zinc-blende Si0.5Ge0.5 (F-43m, #216), Si-site vacancy, an ordered alloy, charge -3, spin 1/2, about C2v symmetry, nucleus: Ge with 4 Si at 2.41 to 2.43 Å, 4.18 Å from the atom with the most spin, mean of 2 alike by r²SCAN on HSE06 geometries (remark: rough, as it's sensitive to the k-mesh; the isotropic part lacks core polarization) -> ⁷³Ge isotropic HF parameter a -11.0 MHz, ⁷³Ge anisotropic hf coupling A_aniso (A∥ = A_iso + 2A_aniso) -1.67 MHz
rutile GeO2 (P42/mnm, #136), O-site vacancy next to N substituting for O, charge +2, spin 1/2, about C2v symmetry, nucleus: Ge with 5 O at 1.85 to 1.87 Å and 1 N at 2.11 Å, 2.11 Å from the atom with the most spin by DD-PBE0 on HSE06 geometries (remark: the isotropic part lacks core polarization) -> ⁷³Ge isotropic HF parameter a 6.56 MHz, ⁷³Ge anisotropic hf coupling A_aniso (A∥ = A_iso + 2A_aniso) 0.28 MHz